DFT results

amorphous InGaZnO₄ quenched at 270 K/ps, In atom (bonded to 5 O; 3.94 Å from the defect) at interstitial H (charge +1; as a hydroxyl; nearest metals Ga at 2.4 Å, Ga at 2.6 Å, In at 2.7 Å, In at 2.8 Å and Ga at 2.9 Å) by r²SCAN (remark: such values missed their lab check, which had only other elements; a learned potential made the glass) → quadrupole coupling C_Q of ¹¹⁵In 364 MHz, field-gradient asymmetry η 0.14